First-principles data

compound, symmetry, case, theory, VBM depth below vacuum [eV], observed
AlInS₃, C2/m, "2D form, 2 layers", optPBE-vdW, 6.95, -
RbC, Pnma, "(010) surface, 9.4 Å film", PBEsol, 2.96, -
YScO3, Pnma, "(001) surface, 5.4 Å film", LDA, 6.14, -
tristrontium dibismuthide, P-3m1, "(11-20) surface, 5.6 Å film", HSEsol, 3.49, -
ZnCdMgTe₃, Imm2, "(010) surface, 4.5 Å film", mTASK, 5.76, -
ordered Mg₀.₅Cd₀.₅S, Pmc2₁, "(010) surface, 7.0 Å film", BEEF-vdW, 6.64, -
GaInNAs, P3m1, "(11-20) surface, 5.6 Å film", WC, 5.16, -
CdZn3S2Se2, Cm, "(010) surface, 5.9 Å film", SOGGA, 5.75, -
RhCs₄O₄, C2/m, "(010) surface, 9.9 Å film", PBEsol, 3.27, -
lead(II) sulfide, P6₃/mmc, "(11-20) surface, 4.1 Å film", LDA, 4.91, PbS (Fm-3m): ionisation energy 5 eV (photoemission threshold)
Hf3Zr2S9Te, Cm, "sheet, 1 layer", r²SCAN+D3(BJ), 5.49, -
Cd2ZnSeTe2, Cmc21, "(010) surface, 3.8 Å film", WC, 5.58, -